According to r2SCAN, ZnAlAu (P4/nmm) (m/n superlattice, m = 1, n = 1) has a density of states N(E) averaged over approximately E_F ± 0.4 eV of 0.328 states/eV per atom.